Calculated properties

crystal & case & theory & remark & net Rh gain per ALD cycle at a substrate temperature of 200 °C [atoms/nm²] \\
\hline
thermal ALD of rhodium on Rh(111) with [RhCl(CO)2]2 as the precursor and Zn(C2H5)2 as the co-reactant & doses: 10 Pa for 2 s then 100 Pa for 10 s, with 5 s purges & a mean-field microkinetic model on optB88-vdW//rev-vdW-DF2 (worse than guessing on published processes) & this model missed its lab check; the model has no sink for the precursor's carbon, so any that stays limits growth; saturation is unsure, as dense layers rebuild the surface; self-limited growth, with solid C favoured & 17 \\